With r2SCAN+rVV10, we obtain for a full inhibitor layer of N,N-dimethylaniline (bound by PhNMe2 → C8H10N* + ½ H2) on bare copper(111) (1.48 nm² slab cell, inhibitor loading 2.0 molecules/nm²) (remark: the full layer is unfavourable at 200 °C and 100 Pa; this layer may not form) an average carbon–copper distance for the bonds that attach the adsorbate to the surface of 2.07 angstrom, a mean Bader charge of the largest adsorbed fragment of a molecule of -0.16 e and an inhibitor-induced change in the dipole moment of the cell, relative to the uninhibited surface, positive if its positive end points away from the surface of 1.04 e Å.